With rev-vdW-DF2, we obtain for HgO (space group P3221) (+0.75% biaxial strain in the (10-10) plane) (remark: doubtful) a hole effective mass (harmonic mean over directions) of 1.671 m_e.
With r²SCAN+rVV10, we obtain for trigonal B$_2$C$_8$HgN$_8$ (space group P-3m1, No. 164) (1.5 GPa) (remark: doubtful) a hole effective mass (harmonic mean over directions) of 3.905 m_e.
With SCAN, we obtain for tetragonal Ag$_2$MgO$_4$Si (space group I-4, No. 82) (8 GPa) (remark: doubtful) a hole effective mass (harmonic mean over directions) of 2.413 m_e.
Calculations on triclinic C$_6$H$_8$O$_4$ (space group P1, No. 1) with PBEsol+D3(BJ) yield a hole effective mass (harmonic mean over directions) of 4.754 m_e.
With rev-vdW-DF2, we obtain for triclinic Hf$_2$S$_8$SnZr (space group P1, No. 1) (1 GPa) a hole effective mass (harmonic mean over directions) of 0.584 m_e.
With TM, we obtain for monoclinic C$_3$H$_9$ClSi (space group P2$_1$/m, No. 11) (4 GPa) a hole effective mass (harmonic mean over directions) of 1.507 m_e.
Calculations on orthorhombic Ga$_2$STe$_2$ (space group Imm2, No. 44) (under biaxial strain of -0.75% in the (100) plane) with LDA yield a hole effective mass (harmonic mean over directions) of 0.325 m_e.
Calculations on trigonal Hg$_2$PbS$_3$ (space group P3m1, No. 156) with r2SCAN (remark: doubtful) yield a hole effective mass (harmonic mean over directions) of 0.365 m_e.